clean (100)-oriented TiN surface, reaction Mo(cht)(CO)3 → C10H7MoO3* + H* (by C-H scission, on the surface's metal atoms; Mo(cht)(CO)3 = tricarbonyl(cycloheptatriene)molybdenum) at a full inhibitor layer of butanethiol (bound by BuSH → C4H9S* + ½ H2; 5.6 per nm²), 1.78 nm² cell, gas at 10 Pa; transition-state theory on r2SCAN+rVV10 (remark: not checked against measurements; from a constrained structure, not a true saddle; its electronic state is in doubt; other bonds change too; the inhibitors move aside, over an unknown barrier; the reference layer relaxed to a lower form; with estimated vibrations); log10 of the prefactor of the reaction from the adsorbed state in s⁻¹ (250 °C): 10.8; log10 of the rate constant of the reaction from the adsorbed state in s⁻¹ (250 °C): -55.0
a-In-Ga-O (cation ratio In:Ga = 1:5), O atom (bonded to 1 In and 2 Ga; 2.35 Å from the defect) at an O vacancy (charge +2; the missing O was bonded to 3 Ga; nearest metals Ga at 1.7 Å, Ga at 2.1 Å, Ga at 2.2 Å, Ga at 2.4 Å and Ga at 3.2 Å); LAK on r2SCAN geometries (remark: such values missed their lab check; a learned potential made the glass); quadrupole coupling C_Q of ¹⁷O: 3.67 MHz
an O vacancy in amorphous In-Zn oxide (In:Zn = 1:2), 156-atom sample no. 4; HSE06 + transition-state theory with r2SCAN prefactors (remark: a learned potential made the glass; not checked against measurements); activation energy of the defect's diffusivity (charge +2, 100 to 400 °C): 1.05 eV; log10 of the diffusivity's Arrhenius prefactor in cm²/s (charge +2, 100 to 400 °C): -2.6
isolated neutral F–Re atom pair, lowest electronic state found, spin-unrestricted; scalar-relativistic LDA (remark: unlike r2SCAN's); net number of unpaired spins (1.4 Å apart): 0.00
gas-phase reaction e + TaO2(OH) → TaO(OH) + O⁺ + 2e; PBE0-D3(BJ)//ωB97X-D3(BJ) (remark: not checked against measurements); thermochemical threshold energy at 0 K: 20.38 eV
α-quartz SiO2 (P3221), B on Si's site, charge 0, spin 1/2, about C1 symmetry, nucleus: Si with 4 O at 1.61 to 1.62 Å, 3.54 Å from the atom with the most spin; PBEsol on HSE06 geometries (remark: the isotropic part lacks core polarization); isotropic ²⁹Si hyperfine coupling a: 2.59 MHz; axial ²⁹Si hyperfine coupling b (A∥ = a + 2b): -0.51 MHz
low-density amorphous InGaZnO4 (5.53 g/cm³), Zn atom (bonded to 4 O at 1.86 to 2.06 Å), defect-free, quenched sample 6; r2SCAN with semicore states (remark: such values missed their lab check; a learned potential made the glass); quadrupole coupling C_Q of ⁶⁷Zn: -24.1 MHz
Al2O3 (R-3c, no. 167), corundum-type structure, in hydrostatic tension; RPBE (remark: not checked against measurements; in r2SCAN an instability sets in before the peak); ideal hydrostatic tensile strength (first peak of the true stress): 35.1 GPa; engineering mean linear strain at the peak stress: 10.9 %
gas-phase ligand exchange Ir(acac)(CO)2 + AlH3 → IrH(CO)2 + AlH2(acac), acac: acetylacetonate; ωB97X-D3(BJ); Ir-H distance (new bond in the first product): 1.54 Å; Ir-H Mayer bond order (new bond in the first product): 0.97; Hirshfeld charge on the Ir in the first product: -0.01 e; Al-O distance (new bond in the second product): 1.84 Å; Al-O Mayer bond order (new bond in the second product): 1.38; Hirshfeld charge on the Al in the second product: 0.41 e
Hf segregated at the Σ5 (310)[001] symmetric tilt grain boundary in bcc Mo, substituting on the most compressed Mo site, one solute atom per 0.78 nm²; r2SCAN (remark: this method missed its lab check); segregation energy from a substitutional site in bulk Mo (negative if bound): 0.11 eV
Al-doped rutile TiO2 with 2 Al replacing Ti and 1 O vacancy per 8 formula units, lowest arrangement found, (001) film at 0% biaxial strain, space group Cm, the ideal rutile cell's axes a ≤ b, single domain at 0 K and fixed strain; PBEsol (remark: the same calculation in r2SCAN+rVV10 missed its lab check; r2SCAN+rVV10 missed a lab check of how strain shifts anatase's soft mode; undoped rutile TiO2 comes out much too soft); polarization induced by 1 MV/cm (normal to the film, in the softer sense): 7.05 μC/cm²; energy density stored at 1 MV/cm (normal to the film, in the softer sense): 3.52 J/cm³
isolated neutral Cl–Ir atom pair, lowest electronic state found; scalar-relativistic r2SCAN; highest occupied orbital energy (1.3 Å apart): -5.34 eV; highest occupied orbital energy (1.4 Å apart): -5.41 eV; highest occupied orbital energy (1.5 Å apart): -5.57 eV; highest occupied orbital energy (1.6 Å apart): -5.47 eV; highest occupied orbital energy (1.8 Å apart): -5.17 eV; highest occupied orbital energy (2 Å apart): -5.43 eV
gaseous Ta(NEt)F3, name: (ethylimido)trifluorotantalum; ωB97M-V//ωB97X-D3(BJ); change in the cation's energy on relaxing from the neutral's geometry: -0.56 eV
reaction of [Cu(H2O)4]⁺ with Br⁻ in water to give dissolved [CuBr(H2O)3] and H2O; ωB97M-V/SMD//B3LYP-D4 with no outer waters (remark: this method missed its lab check; the method's mean absolute error on like measurements is 8.1 log units); log10 of the binding constant at 25 °C: 9.8; standard Gibbs energy of reaction at 25 °C: -55.8 kJ/mol
substitutional B impurity at a lattice site 1.8 Å beneath the (100) surface of Rh, B relaxes off the site; BEEF-vdW on rescaled rev-vdW-DF2 geometries (remark: the same calculation in rev-vdW-DF2 missed its lab check on pure metals); substitution energy (B taken from gaseous BH3 minus 3/2 H2, Rh returned to solid Rh): -0.56 eV; segregation energy (from the like site 3.7 Å deep, negative if this site is favored): -0.88 eV
amorphous 3:1:1 indium-gallium-zinc oxide, In atom (bonded to 5 O; 3.17 Å from the defect) at an O vacancy (charge +2; the missing O was bonded to 3 In; nearest metals In at 2.1 Å, In at 2.2 Å, In at 2.3 Å, In at 3.2 Å and In at 3.3 Å); HSE06 on r2SCAN geometries (remark: such values missed their lab check, which had only other elements; a learned potential made the glass); quadrupole coupling C_Q of ¹¹⁵In: 207 MHz
the aqueous equilibrium [Ce(C2H3O2)(H2O)7]²⁺ ⇌ [Ce(C2H3O2)(OH)(H2O)5]⁺ + H2O + H⁺, ligand, in any protonation state: acetate; r2SCAN-D4/SMD//B3LYP-D4 with no outer waters and a literature proton hydration energy (remark: the same calculation in ωB97M-V/SMD missed its lab check; the method's mean absolute error on like measurements is 4.0 log units; Ce's f orbital was held fixed, which can move it by several kJ/mol); pKa at 25 °C: 8.6
gaseous Te(NH2)2⁻, doublet, anion of: diamidotellurium; ωB97X-D3(BJ); Hirshfeld charge on the Te atom: -0.29 e; Hirshfeld charge on each amido ligand: -0.35 e; Hirshfeld spin population on the Te atom: 0.53; Hirshfeld spin population on each amido ligand: 0.23
bixbyite In2O3, N_{O} defect, charge +3, 2 unpaired electrons, N relaxed off the site, no free-carrier scattering, 1e20 defects/cm³; HSE06 (partly with r2SCAN force constants) + T-matrix and Boltzmann transport (remark: the same calculation in r2SCAN missed its lab check on dopants that give free carriers; the defect's scattering is probably a little low; leaves out scattering by the defect's spin or reorientation; rough, as an atom is too loosely held to be harmonic); reduction of the lattice thermal conductivity at 300 K: 35 %; added thermal resistivity at 300 K: 43 m K/kW
aqueous reaction HF + H14N6Si4 (SMILES N[Si]1(N)N[SiH2]N[SiH2]N[SiH2]N1) → SiF(NH2)2(NHSiH2NHSiH2NHSiH2NH2), undissociated molecules at 1 mol/L in pure water, no explicit solvent; PBE0-D3(BJ)/SMD//B3LYP-D4 (remark: checked against only a few measurements; the continuum hydrates HF too weakly); Gibbs energy of reaction at 25 °C: -57.0 kJ/mol
gas-phase dissociation Ti(C5Me5) → Ti + C5Me5; ωB97M-V//ωB97X-D3(BJ) (remark: not checked against measurements; a ground state's spin is unsure); bond dissociation energy at 0 K: 3.14 eV
β-Si3N4(0001) with 6.0 NH2 and 6.0 NH per nm², etch step (*N)SiF3 + NH3(g) → *NH + SiF3(NH2)(g) (NH3 breaking the last Si-N back bond; once the site has reacted with 2 HF), 1.50 nm² cell; rev-vdW-DF2//r2SCAN+rVV10 (remark: r2SCAN+rVV10 missed its lab check on barriers; a higher saddle may lie on the way; the saddle covers only a later part of the step); activation barrier (from the adsorbed state): 0.94 eV; transition-state energy (relative to the separated reactants): 0.38 eV
the gas-phase addition MoO2I2 + HCl → MoO(OH)ClI2; transition-state theory with Eckart tunneling on PW6B95-D3(BJ)//ωB97X-D3(BJ) (remark: not checked against measurements; part of the path wasn't followed, so the barrier may be higher; may be far slower at low pressure); log10 of the rate constant in cm³ molecule⁻¹ s⁻¹ (100 °C, high-pressure limit): -20.9; log10 of the rate constant in cm³ molecule⁻¹ s⁻¹ (200 °C, high-pressure limit): -19.4; log10 of the rate constant in cm³ molecule⁻¹ s⁻¹ (300 °C, high-pressure limit): -18.4; log10 of the rate constant in cm³ molecule⁻¹ s⁻¹ (400 °C, high-pressure limit): -17.6
bilayer of MoSSe (S-Mo-Se from the bottom) in AbA CaC stacking, sites lettered from the bottom, anions in capitals; rev-vdW-DF2 with spin-orbit coupling (remark: not checked against measurements); valence band maximum relative to the vacuum above (at Γ): -4.682 eV; share of the valence band maximum on layer 1 from the bottom: 80 %; share of the valence band maximum on layer 2 from the bottom: 20 %; conduction band minimum relative to the vacuum above (at K): -3.853 eV; share of the conduction band minimum on layer 1 from the bottom: 0.00 %; share of the conduction band minimum on layer 2 from the bottom: 100 %